Computed values

crystal; space group; system; theory; maximum local spin moment [Bohr magnetons]
TiCrNaS₄; Cm; at a pressure of 5 GPa; TPSSh; 2.874